Simulation summary

Formula, Case, Method, Remark, Result
a parallel bilayer of CdBr2 in AbC CaB stacking, "sites lettered from the bottom, anions in capitals", rev-vdW-DF2, not checked against measurements; sensitive to the choice of valence shells, relative energy with respect to AbC AbC stacking 61.71 meV per unit cell; vertical separation between the closest atomic planes of neighboring layers 3.819 Å
parallel MgCl2/ZrS2 bilayer (MgCl2 on top) halfway between AbC AbC and AbC BcA stacking, "registry given bottom first, anions in caps, strained to a shared lattice constant a", optB86b-vdW, not checked against measurements, relative energy with respect to AbC AbC stacking 15.71 meV per unit cell; vertical separation between the closest atomic planes of neighboring layers 3.165 Å; electrostatic potential of the top vacuum region relative to the bottom one 95.6 mV
a parallel bilayer of CdCl2 on ZrSe2 midway between AbC AbC and AbC BcA stacking, "sites lettered from the bottom, anions in capitals, strained to a common lattice", rev-vdW-DF2, not checked against measurements; sensitive to the choice of valence shells, relative energy with respect to AbC AbC stacking 18.66 meV per unit cell; vertical separation between the closest atomic planes of neighboring layers 3.166 Å
parallel bilayer of MgBr2 on SnSe2 in AbC CaB stacking, "registry given bottom first, anions in caps, strained to a shared lattice constant a", rev-vdW-DF2, not checked against measurements; sensitive to the choice of valence shells, relative energy with respect to AbC AbC stacking 60.59 meV per unit cell; vertical separation between the closest atomic planes of neighboring layers 3.822 Å